Calculated properties

| Compound | Symmetry | Case | Theory | Remark | Result |
|---|---|---|---|---|---|
| wurtzite-type Ga0.75Sc0.25N with yttrium substituted on 4.17% of the cation sites | - | stress-free, one quasi-random Ga34Sc12Y2N48 cell | DFT-PBEsol | the same calculation in HSE06 missed its lab check | calculated band gap (counting any defect levels) 2.35 eV |
| clean Si(111)-2×2 with adatoms | - | band of the antisymmetric deformation of SnH3 bonded to Si (2 modes per cell) at the reacting site after the step SnH4(g) → SnH3* + H* (at an adatom and the nearest rest atom (bare Si and bare Si)), 1.5 nm² cell | DFT-PBEsol | not checked against measurements; the product may have lower forms | infrared intensity (per cell, field normal to the surface) 0.0 km/mol |
| the gas-phase dissociative ionization e⁻ + ReOCl3 → ReCl3⁺ + O + 2 e⁻ | - | - | PBE0-D3(BJ)//ωB97X-D3(BJ) | not checked against measurements | thermochemical threshold energy at 0 K 14.37 eV |
| amorphous silicon nitride with 20 at.% incorporated H (SiN:H, simulated as Si44N62H26) | - | reaction Si-H + CH3OH → Si-OCH3 + H2 of one molecule with one Si-H bond, mean over 3 typical bonds | PBE0-D3(BJ) on r2SCAN+rVV10 geometries | barely checked against measurements; the glass is a bond-switching model; probably about 0.2 eV too low, to judge by coupled cluster on molecules | transition-state energy (relative to the free gas and the empty glass) 1.93 eV; activation barrier (from the molecule's lowest state beside the bond) 2.16 eV |
| Si–C cleavage reaction of Si(CH2SiH3)(OH)2-CH2SiH3 (a cluster modeling SiC or SiCO) with HF in water | - | 3 further explicit waters, etchant at 1 mol/L, dissociative path | r2SCAN-D4/SMD//B3LYP-D4 | this method missed its lab check | Gibbs energy barrier at 25 °C (largest rise from the reactants or any minimum reached first) 133.2 kJ/mol; log10 of the Eyring rate per bond in s⁻¹ (25 °C, 1 mol/L of etchant) -10.5 |
| reaction SiOC(CH3)(CHC(CH3)(O))* → acac* + Si* on Ni/Si-terminated NiSi(010) (axes b < a < c) | - | acac: acetylacetonate | optB88-vdW//rev-vdW-DF2 | not checked against measurements | reaction energy (each species adsorbed separately) -0.40 eV |
| reactant complex of the gas-phase reaction Ru(tmm)(CO)2 + Si(NH2)(OSiH3)3 → RuH(NHSi(OSiH3)3)(tmm)(CO)2 | - | singlet; second reactant: a molecular model of an amino group on oxide; surface modeled: silicon oxynitride; tmm: trimethylenemethane | ωB97X-D3(BJ) | - | entropy at 298 K and 1 bar relative to the separated reactants -220.0 J/(mol K); total Hirshfeld charge on the first reactant's atoms -0.12 e |
| SiO2 on the polar faces of 4H-SiC | - | C atom (bonded to 1 H at 1.09 Å and 3 Si at 1.99 to 2.01 Å; 0.5 Å into the amorphous SiO2 from the interface at the Si face (0001) of 4H-SiC) in a stack | PBEsol ΔSCF on HSE06 geometries | atoms' shifts narrowly missed their lab check; one small model of the interface; includes this model's interface dipole | core-level C 1s binding-energy shift (relative to the mean line inside the 4H-SiC) 0.34 eV; initial-state part of the C 1s shift (relative to the mean line inside the 4H-SiC) 0.54 eV; final-state (screening) part of the C 1s shift (relative to the mean line inside the 4H-SiC) -0.20 eV |
| F at the Σ3 (110) twist grain boundary in bcc Mo | - | one solute atom per 0.84 nm² | DFT-PBEsol | only its sign in r2SCAN was checked against measurements | Rice-Wang change in the work of separation per solute atom (negative if embrittling) (solute at its most stable site on either fracture surface) -4.55 eV |
| clean AlN(10-10) surface | - | C atom (in CH3; bonded to 3 H, and to Al of the surface; one of 2 alike) of reacted GaMe3 (split into CH3Ga (on Al and N) and 2 × CH3 (on Al)), coverage 1.08 per nm² | HSE06 ΔSCF on r2SCAN+rVV10 geometries | its lab check passed, but had no case like this; other products may be lower | core-level C 1s binding energy (from the vacuum level of the adsorbate-free surface, calibrated to one measured line) 287.80 eV |
| bare m-HfO2(-111) | - | band of the antisymmetric C-H stretch of CH3 bonded to N (the lower in wavenumber of 2 such; one mode per cell) at the reacting site after the step SiMe3(NMe2) → SiMe3* + NMe2*, 1.3 nm² cell | DFT-PBEsol | the product may have lower forms | mean length of the stretching bonds 1.110 Å |
| tantalum carbide (TaC) | Fm-3m | Zn impurity, rich limits set by the pure elements or spontaneous vacancies, ignoring other compounds | DFT (r2SCAN) | not checked against measurements | equilibrium activation energy of diffusion as an interstitial, from its most stable site (Ta-rich) 7.75 eV; equilibrium activation energy of diffusion as an interstitial, from its most stable site (C-rich) 8.38 eV |
| beta-Si3N4 | P63/m | Bi on Si's site, net spin 1 μB at charge 0 and 0 μB at charge -1, in a metastable form at charge -1 | hybrid DFT (HSE06) | one charge is never the lowest (negative U); such values missed their lab check | relaxation energy (charge 0, from the geometry of charge -1) 0.96 eV; Huang Rhys factor (charge 0, from the geometry of charge -1) 49; effective phonon energy (charge 0, along the 0/-1 configuration coordinate) 16 meV; relaxation energy (charge -1, from the geometry of charge 0) 0.88 eV; Huang Rhys factor (charge -1, from the geometry of charge 0) 36; effective phonon energy (charge -1, along the 0/-1 configuration coordinate) 20 meV |
| an isolated pair of neutral Zn and Ba atoms | - | lowest electronic state found, relative to the separate atoms | scalar-relativistic MP2 | not checked against measurements | interaction energy (1 Å apart) 177.3 eV; interaction energy (1.1 Å apart) 114.8 eV; interaction energy (1.2 Å apart) 76.47 eV; interaction energy (1.3 Å apart) 51.97 eV; interaction energy (1.4 Å apart) 35.80 eV; interaction energy (1.5 Å apart) 24.98 eV |
| B1 MgO | - | point defect Er(Mg) | DD-RSH-CAM | a further charge may be stable; this method missed its lab check | highest stable charge 1 e; lowest stable charge 0.00 e |
| combined attack of HF and H3O⁺ on a SiF3-OSiH3 cluster representing SiO2 with Si–O bond rupture in aqueous medium | - | 3 further explicit waters, etchant at 1 mol/L, its parts already together, associative path | PBE0-D3(BJ)/SMD//B3LYP-D4 | this method missed its lab check | Gibbs energy of the reactant complex relative to the separated reactants (25 °C) 29.5 kJ/mol; Gibbs energy of the first transition state relative to the separated reactants (Si-F forms and H transfer, 25 °C) 43.3 kJ/mol; Gibbs energy of the first intermediate relative to the separated reactants (adduct, 25 °C) 28.4 kJ/mol; Gibbs energy of the second transition state relative to the separated reactants (H transfer, 25 °C) 40.1 kJ/mol; Gibbs energy of the second intermediate relative to the separated reactants (adduct, 25 °C) 38.2 kJ/mol; Gibbs energy of the third transition state relative to the separated reactants (Si-O breaks, 25 °C) 54.6 kJ/mol |